Compound  Case  Theory  Remark  Excess energy of Zn on a substitutional site over the most favorable Zn configuration there [eV]
Zn diffusion along the coincidence interface of Mo(001) with TiN(001)  matched at 8:9 surface cells, rotated by 45°, TiN strained by -0.7% and -0.7%  RPBE  the same calculation in r2SCAN missed its lab check; an idealized interface  0.00